DFT results

## Mg3Zn5S7Se [P3m1]
PBEsol results
effective mass of electrons: 0.19 m_e

## half-Heusler CoSbTi, pressure: 4 GPa
rev-vdW-DF2 results
effective mass of electrons: 2.17 m_e